Calculated properties

- TlBiSeTe [R3m], neutral Te-on-Se antisite, 28-atom cell, from the pure elements: PET-MAD-S 1.6 (machine-learned potential) formation energy E_f 0.33 eV
- ScZr [P3m1], neutral missing Zr atom (site 5 of 5), 40-atom cell, Sc-rich: PBE formation energy E_f 2.14 eV
- ε-HfH2 [I4/mmm], neutral Hf interstitial, 24-atom cell, H-rich: r2SCAN formation energy E_f 10.70 eV
- BiSbS3 [Cm], neutral missing S atom (next to 2 Sb), 30-atom cell, from the pure elements: SevenNet-0+D3(BJ) (machine-learned potential) formation energy E_f 0.77 eV